PET-MAD-S 1.6+D3(BJ) (machine-learned potential) gives Ta3Nb3As3Sb2P (C2) (remark: without LO-TO splitting) a highest phonon wavenumber at q = 0 (without LO–TO splitting) of 353 cm-1.

GFN1-xTB (tight binding) gives Al4NP2As (Pmm2) a G_VRH of 31.83 GPa, a polycrystalline Young's modulus (Hill) of 83.41 GPa, a Hill-averaged Poisson ratio of 0.310, a Vickers hardness (empirical model) of 4.806 GPa, a longitudinal wave velocity of the polycrystalline aggregate of 6.378 km s⁻¹ and a vt (polycrystal) of 3.346 km s⁻¹.

r2SCAN predicts that gadolinium orthovanadate (P4/nbm) (-3% uniaxial strain along [110], other dimensions held) has a magnetic moment of 1.17 μ_B/atom.

HSE06 predicts that ZrFeNiSi2 (I-4m2) has a mean atomic volume of 13.3 Å3/atom.

PBEsol predicts that BaPt2Cu4 (I4/mmm) has a ΔEf of -0.16 eV atom⁻¹.

PBEsol gives Ir2RhCo2 (Cmcm) an energy of mixing ΔE_mix (reference states: Rh3Co2 and Ir3Co2, both in space group I4/mmm) of -8.821 meV per atom, a Hill-averaged Poisson ratio of 0.249, a longitudinal wave velocity of the polycrystalline aggregate of 5.830 km s⁻¹, a vt (polycrystal) of 3.372 km s⁻¹ and a Debye characteristic temperature from elastic data of 480.8 K.

AM05 predicts that GaAsSSe3 (P1) has a ΔEf of -0.20 eV atom⁻¹.

OFR2 predicts that LaNiAs (I41md) has a mean atomic volume of 20.0 Å3/atom.

EAM (force field) gives CuAl4 (R-3m) a mean atomic volume of 15.7 Å3/atom.

optB88-vdW predicts that Ag4CuGaAs (P4/mmm) has a N(E) within ~0.2 eV of EF of 0.342 states/eV per atom.

HSEsol gives Nb3Fe2Pd (P4/mmm) (remark: doubtful) a mean atomic volume of 15.2 Å3/atom.

r2SCAN+D3(BJ)-ATM predicts that Ca2AuSb (I4/mmm) has a mean atomic volume of 25.8 Å3/atom.

PBEsol+D3 predicts that AsPO4 (Cmcm) has a ΔEf of -1.73 eV atom⁻¹.

PBEsol predicts that MgZn2O3 (I4/mmm) (+1.6% biaxial strain in the (001) plane) has a softest optical mode frequency at q = 0 (negative if unstable) of 122.0 cm-1, a mean κ_lat (T = 300 K) of 9.269 W/m·K, a phonon thermal conductivity perpendicular to the c-axis at 300 K of 9.963 W/m·K and an isotopically pure lattice thermal conductivity κ_pure at 300 K, averaged over x, y and z of 9.355 W/m·K.

SevenNet-0 (machine-learned potential) gives NaCaAsO4 (I-4) a softest optical mode frequency at q = 0 (negative if unstable) of 117.7 cm-1.

r2SCAN gives Mg2CdZnSe4 (I-42m) (remark: doubtful) a c-axis lattice thermal conductivity at 300 K of 6.596 W/m·K.